compound & case & functional & remark & transition-state energy relative to the adsorbed state [eV] & E$_{TS}$ − E(separated reactants) [eV] \\
\hline
amorphous SiO$_{2}$ with 4.1×10¹⁴ OH/cm² & reaction WF6 → WF5* + F* (opening one of the surface's Si-O bonds), 1.45 nm² cell & HSE06-D3(BJ)//r2SCAN+rVV10 & r2SCAN+rVV10 missed its lab check on barriers; one patch of a glass that a learned potential made; the slab has a lower form & 1.07 & 0.44 \\